Calculated properties

hexagonal N3NbV2 (P-6m2) by DFT (PBE) → electronic density of states near the Fermi level (within about 0.4 eV) 0.202 states/eV per atom
monoclinic C4Nb2TaTi (P2/m), neutral Ti vacancy defect (VTi), 32-atom host supercell by r2SCAN+D3(BJ)-ATM+SOC → electronic density of states near the Fermi level (within about 0.4 eV) 0.271 states/eV per atom
monoclinic CGeSi (C2/m), Ga-for-Si substitution (GaSi), 12.5% Ga-doped by GFN1-xTB (tight binding) → electronic density of states near the Fermi level (within about 0.4 eV) 0.126 states/eV per atom
tetragonal Cu2KMo2N4Na (P-42m) by DFT (PBE) → electronic density of states near the Fermi level (within about 0.4 eV) 0.565 states/eV per atom, mixing energy relative to KCuMoN2 and NaCuMoN2 in the P-4m2 structure 13.60 meV per atom
L10 PdPt, Fe-for-Pt substitution (FePt), biaxial ε∥ = -0.75% on (001), 6.25% Fe by DFT (PBE) (remark: doubtful) → electronic density of states near the Fermi level (within about 0.4 eV) 1.451 states/eV per atom, spin polarisation of the electronic states near the Fermi level -4.99 %
triclinic NbS3SeW (P1), Te-for-Se substitution (TeSe) (next to 2 Nb and 1 W), on 1 of 4 sublattice sites by rVV10 → electronic density of states near the Fermi level (within about 0.4 eV) 0.485 states/eV per atom
orthorhombic copper aluminum diselenide (Amm2), Si-for-Al substitution (SiAl), on 1 of 9 sublattice sites by DFT-LDA → electronic density of states near the Fermi level (within about 0.4 eV) 0.205 states/eV per atom
rhombohedral As3NaZn4 (R-3m), Li-for-Zn substitution (LiZn) (4-fold site), 6.25% Li-doped by DFT (PBE) (remark: doubtful) → electronic density of states near the Fermi level (within about 0.4 eV) 0.112 states/eV per atom
tetragonal GaTh2 (I4/mcm), neutral Ga vacancy defect (VGa), 24-atom host supercell by r2SCAN+D3(BJ)-ATM+SOC → electronic density of states near the Fermi level (within about 0.4 eV) 0.980 states/eV per atom
rhombohedral MoS8Sn3 (R-3m) by DFT-LDA → electronic density of states near the Fermi level (within about 0.4 eV) 0.487 states/eV per atom
tetragonal GaInSe2 (P4/mmm) by DFT (PBE) → electronic density of states near the Fermi level (within about 0.4 eV) 0.411 states/eV per atom
tetragonal GeSiW (I4mm), Ga-for-Ge substitution (GaGe), on 1 of 9 sublattice sites by DFT (PBE) → electronic density of states near the Fermi level (within about 0.4 eV) 0.213 states/eV per atom